Calculated properties

- Si<sub>5</sub>P<sub>3</sub>H (space group R3m): DFT-r2SCAN shear modulus G 21 GPa, modulus of elasticity 51 GPa
- NaY<sub>3</sub>Sc<sub>4</sub>Si<sub>3</sub>Te (space group P4/nmm): DFT-r2SCAN shear modulus G 40 GPa, modulus of elasticity 98 GPa
- Ni6Pt5 (space group P1): DFT-r2SCAN shear modulus G 87 GPa, modulus of elasticity 230 GPa
- LiAl7As6S2 (space group Pmc21): r2SCAN+rVV10 shear modulus G 36 GPa, modulus of elasticity 91 GPa
- WNiPt (space group Pnma): DFT-r2SCAN shear modulus G 123 GPa, modulus of elasticity 323 GPa
- LiWO<sub>3</sub> (space group P-1): DFT-r2SCAN shear modulus G 41 GPa, modulus of elasticity 108 GPa
- Sr<sub>5</sub>Bi<sub>2</sub>Te<sub>2</sub> (space group R-3m): r2SCAN+rVV10 shear modulus G 16 GPa, modulus of elasticity 41 GPa
- Ni<sub>3</sub>Sb<sub>2</sub>Se (space group Cmcm): r2SCAN+rVV10 shear modulus G 50 GPa, modulus of elasticity 133 GPa